Computed values

According to transition-state theory on CCSD(T)//PBE0-D3(BJ), the gas-phase reaction GeH3(OEt) → GeH2 + EtOH (remark: not checked against measurements) has a log10 of the first-order rate coefficient at the high-pressure limit, in s⁻¹, at 200 °C of -12.4, a log10 of the first-order rate coefficient at the high-pressure limit, in s⁻¹, at 300 °C of -7.9 and a log10 of the first-order rate coefficient at the high-pressure limit, in s⁻¹, at 400 °C of -4.6.
According to HSE06, interstitial Ni in zinc-blende GeSi (F-43m) (ordered model, neutral) (remark: rough, as an atom is too loosely held to be harmonic) has a Ni–Si stretching force constant for the 3 nearest Si neighbors of 3.4 eV/Å² and a Ni–Ge stretching force constant for the 3 nearest Ge neighbors of 3.4 eV/Å².
At the PBEsol level, Sc-doped wurtzite AlN with Sc on 33.3% of cation sites ((0001) film, -1% biaxial strain, Al32Sc16N48 SQS cell, homogeneous polarization switching via the h-BN-like structure) (remark: the same calculation in r2SCAN+rVV10 missed its lab check; real films switch at far lower fields) shows an ideal coercive field from the steepest point of the switching energy profile, forward of 23.5 MV/cm and an intrinsic coercive field from the maximum slope of the switching path, backward of 23.4 MV/cm.
At the HSE06 on r2SCAN+rVV10 geometries level, Y-substituted polar orthorhombic ZrO2 with Y on 6.25% of cation sites, having compensating vacancies on 1.56% and uncompensated vacancies on 3.12% of its O sites (fully relaxed, one Zr30Y2O61 SQS, uniform shift-across (SA) switching path through Pbcm, O passing through the cation planes) (remark: not checked against measurements) shows a ferroelectric switching barrier of 160.7 meV per formula unit.
According to r2SCAN+rVV10, cluster of 3 Ti atoms on freestanding single-layer MoS2 with one S vacancy per 16 top-layer S sites (no chemical reaction with the support) (remark: this method missed its lab check; only one of the forms has an atom in the vacancy; the program warned about an electronic state; the heaped form may be barely stable, or a saddle; the flat form isn't level) has an energy of the heaped or upright form less the flat-lying form of 3.32 eV.
At the PBEsol level, the band of the antisymmetric deformation of CH3 bonded to Si (6 modes per cell) at the reacting site after the step C-H* + SiMe3(NMe2) → C-SiMe3* + HNMe2 on diamond(111), with one H on each top C atom (0.9 nm² cell) (remark: the product may have lower forms) shows an intensity-weighted band centre (harmonic) of 1389 cm⁻¹.
At the transition-state theory on optB88-vdW//r2SCAN+rVV10 level, the reaction [C4H9S]* + MoCl5 → Cl* + [C4H9S]MoCl4 at a full inhibitor layer of butanethiol (bound by BuSH → C4H9S* + ½ H2; 5.7 per nm²) on bare ruthenium(0001) (at a gas pressure of 10 Pa, in a 1.57 nm² simulation cell) (remark: not checked against measurements; each molecule is taken to wait as the bound ion; from a constrained structure, not a true saddle; the adsorbed precursor is ionized, so this holds only at about one per cell; the separated products may be too high; the top may be a constrained point on the way into the layer; with estimated vibrations) shows a lg(r_net / s⁻¹) per site, competing pathways excluded, T = 250 °C of -11.9, a lg(r_net / s⁻¹) per site, competing pathways excluded, T = 400 °C of -8.8 and a lg(r_net / s⁻¹) per site, competing pathways excluded, T = 550 °C of -7.3.
According to HSE06, Al on Si's site next to interstitial O in beta-Si3N4 (P63/m) (charge +1, spin 1, about C1 symmetry, nucleus: N with 2 Si at 1.77 to 1.78 Å and 1 Al at 1.88 Å, with the most spin) has a principal component of A(¹⁴N) with the smallest absolute value of -4.37 MHz, a nitrogen-14 hyperfine interaction tensor eigenvalue with the middle absolute value of -4.60 MHz, a ¹⁴N hyperfine A-tensor eigenvalue with the largest absolute value of 44.7 MHz and a core-polarization contribution to the ¹⁴N isotropic hyperfine coupling constant of -16.4 MHz.